DFT results

* tetragonal ZnMgC (P4/nmm), 1 + 1 superlattice: RPA@r2SCAN formation energy 0.31 eV/atom
* AuIn (P63/mmc): PBEsol formation energy -0.23 eV/atom [measured: AuIn (phase not stated): formation enthalpy = -10.8 kcal/mol, or -0.234 eV/atom (298.15 K)]
* CaHfSb2 (R-3m): r2SCAN-L (remark: doubtful: it includes the strain energy of another functional's geometry) formation energy -0.86 eV/atom
* rhombohedral Ni2IrCoHf2Si6 (R3m), 1 + 1 superlattice: PET-OMat-S (machine-learned potential) formation energy -0.55 eV/atom
* rhombohedral GaInSe3 (R3m): rev-vdW-DF2 formation energy -0.51 eV/atom
* Sn3Pb3S2Te4 (Pm): BEEF-vdW formation energy -0.41 eV/atom
* orthorhombic Cr2LuYO8 (Pmma), 2 + 2 superlattice: r²SCAN formation energy -2.79 eV/atom
* tetragonal CoFeRu4Sc6 (P4/mmm), 1 + 1 superlattice: r²SCAN (remark: doubtful: it includes the strain energy of another functional's geometry) formation energy -0.42 eV/atom
* trigonal Ag2CaSrAs2 (P-3m1): r²SCAN formation energy -0.90 eV/atom
* tetragonal Fe2WMoTa4 (P4/mmm), 2 + 2 superlattice: PBEsol formation energy -0.14 eV/atom
* orthorhombic FeMnTa (Imma): PET-OMat-S (machine-learned potential) formation energy -0.23 eV/atom
* RhAl4 (I4/m): MACE-MPA-0 (machine-learned potential) formation energy -0.42 eV/atom